* monoclinic AsLa$_3$O$_3$ (C2/m): DFT-r2SCAN CBM effective mass 1.40 mₑ
* Ca2PbSnTe4 (I4/mmm): r2SCAN+rVV10 CBM effective mass 0.17 mₑ